## BiSb3Te6 in R3m, -3% biaxial strain in the (0001) plane
DFT-LDA results
volume: 30.9 A^3/atom

## InNbC2 in P63mc, -1.2% biaxial strain in the (11-20) plane
GGA-PBEsol results
volume: 15.1 A^3/atom

## HfMoN<sub>2</sub> in #187
GGA-PBEsol results
volume: 10.7 A^3/atom

## ordered Mg<sub>0.2</sub>Cd<sub>0.4</sub>Zn<sub>0.4</sub>S in #160
WC results
volume: 22.4 A^3/atom